| Crystal | Method | Remark | one-step enthalpic barrier at 298 K, measured from the isolated reactants [kJ/mol] | ΔG‡ (298 K, 1 bar), one step, relative to separated reactants [kJ/mol] | ΔG‡ (500 K, 1 bar), one step, relative to separated reactants [kJ/mol] | ΔG‡ (700 K, 1 bar), one step, relative to separated reactants [kJ/mol] |
|---|---|---|---|---|---|---|
| gas-phase reaction SiH3Cl + NH3 → SiH2Cl(NH2) + H2 | ωB97M-V//PBE0-D3(BJ) | not checked against measurements; the barrier from the reactants' complex may be much higher | 136.8 | 179 | 207 | 235 |